Calculated properties

With PBE+D3(BJ), we obtain for a nanosheet of alpha-TiNI (Pmmn) (2 layers) a workfunction of 5.28 eV.
With DFT (PBEsol), we obtain for the (110) surface of Ti2CN (P4/mmm) (4.2 Å film) a workfunction of 3.20 eV.
Calculations on the (100) surface of YTiGe (P4/nmm) (4.0 Å film) with revPBE yield a workfunction of 2.35 eV.
Calculations on the (100) surface of WMoN2 (Imm2) (8.6 Å film) with DFT (PBEsol) yield a workfunction of 4.27 eV.